transition-state theory on rev-vdW-DF2//r2SCAN+rVV10 (no better than guessing on published processes) predicts that the initial uptake of tricarbonyl(trimethylenemethane)ruthenium after the inhibitor butanal (100 Pa; a full layer wherever it stays) on pair of bare Ru(0001) and, as its reference, amorphous Al2O3 with 7.2 OH/nm² (precursor at 10 Pa) (remark: this method missed its lab check on sticking probabilities; first steps on ideal surfaces, not a film's selectivity; one patch of a glass that a learned potential made; the limits are for a further step that takes 1 s or no time; the slab has a lower form; this approach missed its lab check on selectivity; uptake on Al2O3 is rough; uptake on Ru(0001) may be too high) has a lower bound on the orders of magnitude by which uptake is faster on Ru(0001) than on Al2O3 at 150 °C of -2.9, a lower bound on the orders of magnitude by which uptake is faster on Ru(0001) than on Al2O3 at 250 °C of -2.2, a lower bound on the orders of magnitude by which uptake is faster on Ru(0001) than on Al2O3 at 350 °C of -1.8, an upper bound of log_10(r_Ru(0001)/r_Al2O3), r = uptake rate, at 150 °C of 0.9, an upper bound of log_10(r_Ru(0001)/r_Al2O3), r = uptake rate, at 250 °C of 0.9 and an upper bound of log_10(r_Ru(0001)/r_Al2O3), r = uptake rate, at 350 °C of 1.7.